First-principles data

C5Ge2Pb5 [P3m1], under 1 GPa pressure; r²SCAN; volumetric mass density: 9.039 g/cc; average nearest-neighbor distance: 2.155 Å; average distance from the Pb site to the atoms in its nearest-neighbour shell: 2.332 Å
Fe13Sn3 [Pm-3m]; GGA-PBEsol; volumetric mass density: 8.952 g/cc; average nearest-neighbor distance: 2.466 Å; unit cell dimension a: 5.855 Å; Sn-site bond length averaged over the 8 nearest neighbours: 2.586 Å
I4PbZn [R-3m]; PBE+D3(BJ); volumetric mass density: 6.002 g/cc; average nearest-neighbor distance: 3.049 Å; unit cell dimension a: 4.223 Å; unit cell dimension c: 41.94 Å; Zn-site bond length averaged over the 6 nearest neighbours: 2.897 Å
As5In6N [P3m1]; r²SCAN; volumetric mass density: 5.681 g/cc; average nearest-neighbor distance: 2.522 Å; unit cell dimension a: 4.200 Å; unit cell dimension c: 20.61 Å; N-site bond length averaged over the 4 nearest neighbours: 2.398 Å
RuSiV [F-43m]; GGA-PBEsol; volumetric mass density: 6.600 g/cc; average nearest-neighbor distance: 2.450 Å; unit cell dimension a: 5.659 Å; Ru-site bond length averaged over the 8 nearest neighbours: 2.450 Å
B6Ca [Pm-3m]; GGA-PBEsol; volumetric mass density: 2.474 g/cc; average nearest-neighbor distance: 1.860 Å; unit cell dimension a: 4.130 Å; Ca-site bond length averaged over the 24 nearest neighbours: 3.036 Å [experiment: density 2.49 g/cm³ (cubic), a = 4.152 Å (B6Ca type, 300 K, X-ray diffraction)]
AsCu6O8P [P23]; r²SCAN; volumetric mass density: 5.754 g/cc; average nearest-neighbor distance: 1.816 Å; unit cell dimension a: 5.620 Å; Cu-site bond length averaged over the 4 nearest neighbours: 2.142 Å
Ge3C [P-4m2]; GGA-PBEsol; volumetric mass density: 5.672 g/cc; average nearest-neighbor distance: 2.159 Å; unit cell dimension a: 3.590 Å; unit cell dimension c: 5.221 Å; C-site bond length averaged over the 4 nearest neighbours: 2.091 Å
WReS2Te2 [P-6m2]; PBE+D3(BJ); volumetric mass density: 9.607 g/cc; average nearest-neighbor distance: 2.566 Å; unit cell dimension a: 3.237 Å; unit cell dimension c: 13.13 Å; W-site bond length averaged over the 6 nearest neighbours: 2.428 Å
Co2MnRuSn2 [P-3m1]; GGA-PBE; volumetric mass density: 9.585 g/cc; average nearest-neighbor distance: 2.618 Å; unit cell dimension a: 4.319 Å; unit cell dimension c: 5.483 Å; Sn-site bond length averaged over the 11 nearest neighbours: 2.761 Å
YbNiSb [F-43m], -1.2% biaxial strain in the (001) plane; GGA-PBEsol; volumetric mass density: 9.750 g/cc; average nearest-neighbor distance: 2.694 Å; minimum first-shell distance around Ni: 2.694 Å; first-shell Ni bond distance (max.): 2.694 Å; perpendicular strain ε_⊥ along the (001) normal: 0.506 %
Ga2Se3 [P6_122]; GGA-PBEsol; volumetric mass density: 5.077 g/cc; average nearest-neighbor distance: 2.389 Å; unit cell dimension a: 6.671 Å; unit cell dimension c: 19.16 Å; average distance from the Ga site to the atoms in its nearest-neighbour shell: 2.535 Å